| formula | symmetry | case | theory | remark | surface energy [J/m2] |
|---|---|---|---|---|---|
| tetragonal Ga$_{2}$CuPdBa | P4/nmm | (110) slab, 6.5 Å film | DFT-LDA | doubtful: it includes the strain energy of another functional's geometry | 1.03 |